{"formula": "PdCoFe₂", "sg": "No. 123", "xc": "MACE-MPA-0 (machine-learned potential)", "modulus of rigidity (Hill average) [GPa]": 74.20, "E_VRH [GPa]": 195.1, "elastic modulus C11 [GPa]": 258.3, "elastic modulus C12 [GPa]": 101.4, "elastic modulus C13 [GPa]": 159.1, "elastic modulus C33 [GPa]": 229.5}
{"formula": "TaBiSr₂O₆", "sg": "No. 25", "case": "8 GPa", "xc": "vdW-DF2", "remark": "doubtful: it relaxed to a cell whose proportions differ from the given one's by over 8%", "hole effective mass (harmonic mean over directions) [m_e]": 1.097}
{"formula": "NiHfSi", "sg": "No. 216", "xc": "r2SCAN", "min. optical phonon freq. at Γ (imag. as negative) [cm⁻¹]": 243.3}
{"formula": "In₃BN₄", "sg": "No. 6", "xc": "PBE", "min. optical phonon freq. at Γ (imag. as negative) [cm⁻¹]": -484.3}
{"formula": "Al₂YScO₆", "sg": "No. 123", "xc": "MACE-MPA-0 (machine-learned potential)", "bulk modulus [GPa]": 203}
{"formula": "Pd₂SrAs₂", "sg": "No. 129", "xc": "PBEsol", "mass density [g/cc]": 7.688, "average distance from each atom to its closest neighbor [Å]": 2.674, "cell parameter a [Å]": 4.389, "lattice constant c [Å]": 10.10, "Pd-site bond distance averaged over the first neighbor shell [Å]": 2.536}
{"formula": "Ge₅C₇", "sg": "No. 156", "case": "4 GPa", "xc": "rVV10", "electronic DOS in a window of about ±0.4 eV centered on the Fermi energy [states/eV per atom]": 0.148}
{"formula": "paraelectric CsH₂PO₄", "case": "uniaxial strain ∥ [001]: -4.5%", "xc": "r2SCAN", "maximum first-shell bond length around phosphorus [Å]": 1.580, "mean ε_trans [%]": 1.380}
{"formula": "LiAsSe2", "sg": "C2/m", "xc": "r2SCAN", "remark": "doubtful", "CBM effective mass [m_e]": 0.43}
{"formula": "FeCoF4", "sg": "Cmmm", "case": "-2.4% uniaxial strain along [010]", "xc": "PBE", "remark": "doubtful; without LO-TO splitting", "ω_max(Γ) [cm⁻¹]": 449}
{"formula": "NiPtCoFe₃", "sg": "No. 99", "xc": "PBEsol", "average volume per atom [Å³ per atom]": 11.9}
{"formula": "TiRuO4", "sg": "P21/c", "case": "+3% biaxial strain in the (010) plane", "xc": "LDA", "net spin moment [μB per atom]": 0.00}
{"formula": "Si₅C₃", "sg": "No. 8", "xc": "GFN1-xTB (tight binding)", "average volume per atom [Å³ per atom]": 13.7}
{"formula": "Pb2ZnV2O8", "sg": "Cmce", "xc": "PBE+U", "cell parameter a [Å]": 7.438, "unit-cell parameter b [Å]": 13.11, "lattice constant c [Å]": 8.432}
{"formula": "1T-ZrSe₂", "case": "fixed SnSe₂ cell", "xc": "PBE+D3(BJ)", "elastic modulus C33 [GPa]": 39.58, "elastic modulus C44 [GPa]": 13.56, "VRH Poisson's ratio": 0.183}
{"formula": "AlGaIn₂O₆", "sg": "No. 187", "xc": "PBE+D3", "hole effective mass (harmonic mean over directions) [m_e]": 1.903}